Calculated properties

AlH₂(N(CH₃)₃)(a) → AlH(N(CH₃)₃)(a) + H(a) on molybdenum(110) by RPBE//rev-vdW-DF2 (remark: this method puts whole depositions too far uphill) -> reaction energy with each species adsorbed separately -0.20 eV
reaction Ru(C6H6)(chd)* → Ru(cyclo[CCHCHCHCHCH])(chd)* + H* on Ru(0001) precovered with 3.8 CO per nm², 1.59 nm² cell, chd: 1,3-cyclohexadiene by RPBE//rev-vdW-DF2 (remark: this method puts whole depositions too far uphill) -> reaction energy with each species adsorbed separately -1.10 eV